Sr2Fe(CO3)F5 (space group P21/c, No. 14)
functional: r2SCAN+U
dE_g/dP: 22.3 meV/GPa
calculated bandgap volume deformation potential α_V: -1.29 eV
calculated volume deformation potential of the minimum direct band gap: -1.30 eV
logarithmic volume derivative of the magnetic moment: 0.01
bulk modulus −V(∂P/∂V): 58.1 GPa

CsNbSBr4 (space group C2)
functional: r2SCAN+rVV10
dE_g/dP: -133 meV/GPa
calculated bandgap volume deformation potential α_V: 1.77 eV
calculated volume deformation potential of the minimum direct band gap: 0.77 eV
bulk modulus −V(∂P/∂V): 13.3 GPa

Rb(HF)(H2PO4) (space group Pna21, No. 33)
functional: DFT (r2SCAN)
dE_g/dP: 156 meV/GPa
calculated bandgap volume deformation potential α_V: -3.96 eV
calculated volume deformation potential of the minimum direct band gap: -4.17 eV
bulk modulus −V(∂P/∂V): 25.3 GPa

K2MnTe2 (space group Ibam, No. 72)
functional: r2SCAN+rVV10
dE_g/dP: -31.7 meV/GPa
calculated bandgap volume deformation potential α_V: 0.65 eV
calculated volume deformation potential of the minimum direct band gap: 0.43 eV
logarithmic volume derivative of the magnetic moment: 0.11
bulk modulus −V(∂P/∂V): 20.6 GPa

C12H16I3KMnO15 (space group P1, No. 1)
functional: r2SCAN+U+rVV10
dE_g/dP: -25.4 meV/GPa
calculated bandgap volume deformation potential α_V: 0.51 eV
calculated volume deformation potential of the minimum direct band gap: 0.36 eV
logarithmic volume derivative of the magnetic moment: 0.00
bulk modulus −V(∂P/∂V): 19.9 GPa

TlAlV2O8 (space group C2/m)
functional: DFT (r2SCAN)
dE_g/dP: 38.9 meV/GPa
calculated bandgap volume deformation potential α_V: -3.38 eV
calculated volume deformation potential of the minimum direct band gap: -2.60 eV
bulk modulus −V(∂P/∂V): 86.8 GPa

FeTiTaO6 (space group P42nm, No. 102)
functional: r2SCAN+U
dE_g/dP: 12.6 meV/GPa
calculated bandgap volume deformation potential α_V: -2.83 eV
calculated volume deformation potential of the minimum direct band gap: -2.82 eV
logarithmic volume derivative of the magnetic moment: 0.08
bulk modulus −V(∂P/∂V): 225 GPa

WMoO6 (space group Amm2, No. 38)
functional: DFT (r2SCAN)
dE_g/dP: -32.8 meV/GPa
calculated bandgap volume deformation potential α_V: 4.02 eV
calculated volume deformation potential of the minimum direct band gap: 4.59 eV
bulk modulus −V(∂P/∂V): 123 GPa

Bi4NiS7 (space group C2/m, No. 12)
functional: DFT (r2SCAN)
dE_g/dP: -46.6 meV/GPa
calculated bandgap volume deformation potential α_V: 1.77 eV
calculated volume deformation potential of the minimum direct band gap: 1.84 eV
logarithmic volume derivative of the magnetic moment: 0.13
bulk modulus −V(∂P/∂V): 38.1 GPa

Ba2SrRhO6 (space group Fm-3m)
functional: DFT (r2SCAN)
dE_g/dP: 9.2 meV/GPa
calculated bandgap volume deformation potential α_V: -1.02 eV
calculated volume deformation potential of the minimum direct band gap: -1.02 eV
logarithmic volume derivative of the magnetic moment: 0.12
bulk modulus −V(∂P/∂V): 111 GPa

Ir2(SO4)3 (space group R-3, No. 148)
functional: DFT (r2SCAN)
dE_g/dP: 34.5 meV/GPa
calculated bandgap volume deformation potential α_V: -2.71 eV
calculated volume deformation potential of the minimum direct band gap: -2.91 eV
bulk modulus −V(∂P/∂V): 78.6 GPa

C7H6ClN5Zn (space group Cc)
functional: r2SCAN+rVV10
dE_g/dP: -200 meV/GPa
calculated bandgap volume deformation potential α_V: 3.21 eV
calculated volume deformation potential of the minimum direct band gap: 3.21 eV
bulk modulus −V(∂P/∂V): 16.0 GPa

Ag2BiScSe4 (space group P2/m, No. 10)
functional: DFT (r2SCAN)
dE_g/dP: -53.9 meV/GPa
calculated bandgap volume deformation potential α_V: 3.39 eV
bulk modulus −V(∂P/∂V): 62.8 GPa

CoCr2GeO6 (space group R3, No. 146)
functional: r2SCAN+U
dE_g/dP: 11.8 meV/GPa
calculated bandgap volume deformation potential α_V: -2.60 eV
calculated volume deformation potential of the minimum direct band gap: -2.88 eV
logarithmic volume derivative of the magnetic moment: 0.22
bulk modulus −V(∂P/∂V): 221 GPa

Cs3Ca2F7 (space group I4/mmm, No. 139)
functional: DFT (r2SCAN)
dE_g/dP: 129 meV/GPa
calculated bandgap volume deformation potential α_V: -5.54 eV
calculated volume deformation potential of the minimum direct band gap: -5.79 eV
bulk modulus −V(∂P/∂V): 43.0 GPa

nitratine (NaNO3)
functional: DFT (r2SCAN)
dE_g/dP: 20.7 meV/GPa
calculated bandgap volume deformation potential α_V: -0.64 eV
calculated volume deformation potential of the minimum direct band gap: -0.72 eV
bulk modulus −V(∂P/∂V): 30.8 GPa
experiment: bulk modulus = 26.7 GPa

MgIrNbO6 (space group P42nm)
functional: DFT (r2SCAN)
dE_g/dP: 4.6 meV/GPa
calculated bandgap volume deformation potential α_V: -0.89 eV
calculated volume deformation potential of the minimum direct band gap: -0.93 eV
logarithmic volume derivative of the magnetic moment: 0.13
bulk modulus −V(∂P/∂V): 193 GPa

Zr(C2O4)(OH)2 (space group C2/c, No. 15)
functional: DFT (r2SCAN)
dE_g/dP: 13.1 meV/GPa
calculated bandgap volume deformation potential α_V: -0.63 eV
calculated volume deformation potential of the minimum direct band gap: -0.44 eV
bulk modulus −V(∂P/∂V): 48.2 GPa

Ba3FeO5 (space group Pnma)
functional: r2SCAN+U
dE_g/dP: -32.7 meV/GPa
calculated bandgap volume deformation potential α_V: 2.13 eV
calculated volume deformation potential of the minimum direct band gap: 1.98 eV
logarithmic volume derivative of the magnetic moment: 0.04
bulk modulus −V(∂P/∂V): 65.0 GPa

C5H9N2NaO6 (space group P-1)
functional: r2SCAN+rVV10
dE_g/dP: -80.1 meV/GPa
calculated bandgap volume deformation potential α_V: 1.56 eV
calculated volume deformation potential of the minimum direct band gap: 1.43 eV
bulk modulus −V(∂P/∂V): 19.5 GPa

SmSI (space group R-3m)
functional: r2SCAN+rVV10
remark: 4f levels left out
dE_g/dP: -68.8 meV/GPa
calculated bandgap volume deformation potential α_V: 1.61 eV
calculated volume deformation potential of the minimum direct band gap: 2.10 eV
bulk modulus −V(∂P/∂V): 23.4 GPa

ZnS (space group P63mc, No. 186)
functional: DFT (r2SCAN)
dE_g/dP: 58.5 meV/GPa
calculated bandgap volume deformation potential α_V: -4.60 eV
calculated volume deformation potential of the minimum direct band gap: -4.60 eV
bulk modulus −V(∂P/∂V): 78.6 GPa
experiment: ZnS (phase not stated): pressure slope of the gap = 64 meV/GPa; ZnS (zincblende, F-43m): bulk modulus = 77 GPa (low-temperature limit)

LaCuW2O8 (space group P-1, No. 2)
functional: DFT (r2SCAN)
dE_g/dP: -44.1 meV/GPa
calculated bandgap volume deformation potential α_V: 3.35 eV
calculated volume deformation potential of the minimum direct band gap: 2.36 eV
bulk modulus −V(∂P/∂V): 76.0 GPa

Sr3Sc2TeO9 (space group P-3m1, No. 164)
functional: DFT (r2SCAN)
dE_g/dP: 54.4 meV/GPa
calculated bandgap volume deformation potential α_V: -7.96 eV
calculated volume deformation potential of the minimum direct band gap: -7.86 eV
bulk modulus −V(∂P/∂V): 146 GPa

BaAg2CrS4 (space group I222, No. 23)
functional: DFT (r2SCAN)
dE_g/dP: -81.5 meV/GPa
calculated bandgap volume deformation potential α_V: 3.33 eV
calculated volume deformation potential of the minimum direct band gap: 3.27 eV
logarithmic volume derivative of the magnetic moment: 0.12
bulk modulus −V(∂P/∂V): 40.9 GPa

Ba2ZrS4 (space group I4/mmm)
functional: r2SCAN+rVV10
dE_g/dP: -21.4 meV/GPa
calculated bandgap volume deformation potential α_V: 1.34 eV
calculated volume deformation potential of the minimum direct band gap: 2.43 eV
bulk modulus −V(∂P/∂V): 62.5 GPa

BaMgSn (space group Pnma, No. 62)
functional: DFT (r2SCAN)
dE_g/dP: 8.5 meV/GPa
calculated bandgap volume deformation potential α_V: -0.29 eV
calculated volume deformation potential of the minimum direct band gap: -0.84 eV
bulk modulus −V(∂P/∂V): 33.5 GPa

CaPdIrO6 (space group P-31c, No. 163)
functional: DFT (r2SCAN)
dE_g/dP: -0.6 meV/GPa
calculated bandgap volume deformation potential α_V: 0.06 eV
calculated volume deformation potential of the minimum direct band gap: -0.06 eV
logarithmic volume derivative of the magnetic moment: 0.18
bulk modulus −V(∂P/∂V): 98.8 GPa

Cs3PSe4 (space group Pnma, No. 62)
functional: r2SCAN+rVV10
dE_g/dP: 73.4 meV/GPa
calculated bandgap volume deformation potential α_V: -1.23 eV
calculated volume deformation potential of the minimum direct band gap: -1.42 eV
bulk modulus −V(∂P/∂V): 16.7 GPa

Ag2P2O7 (space group C2/c, No. 15)
functional: DFT (r2SCAN)
dE_g/dP: 0.0 meV/GPa
calculated bandgap volume deformation potential α_V: 0.00 eV
logarithmic volume derivative of the magnetic moment: -0.18
bulk modulus −V(∂P/∂V): 34.0 GPa

spinel CdSc2Se4
functional: r2SCAN+rVV10
dE_g/dP: -18.5 meV/GPa
calculated bandgap volume deformation potential α_V: 1.23 eV
calculated volume deformation potential of the minimum direct band gap: 1.23 eV
bulk modulus −V(∂P/∂V): 66.9 GPa

VSiF6 (space group R-3)
functional: r2SCAN+U
dE_g/dP: 44.1 meV/GPa
calculated bandgap volume deformation potential α_V: -1.33 eV
calculated volume deformation potential of the minimum direct band gap: -2.08 eV
logarithmic volume derivative of the magnetic moment: -0.01
bulk modulus −V(∂P/∂V): 30.2 GPa